[PBEsol ΔSCF on r2SCAN+rVV10 geometries] aminated monoclinic HfO2(001), with 3.8 bridging NH2 and 3.8 bridging OH per nm², surface Hf atom (bonded to 5 O and N, and to O of the adsorbate; 1.2 Å below the adsorbate-free surface's top heavy atom) beside intact adsorbed H2O, coverage 0.95 per nm² (remark: its lab check passed, but had no case like this; the surface is metastable, as it has a lower form; its calibration, in a metal, may not carry over; at best metastable, as a reacted form is lower; less sure for a transition metal in a compound): Hf 4f7/2 BE (vs. E_vac of the adsorbate-free surface, one-point calibration to experiment) = 20.30 eV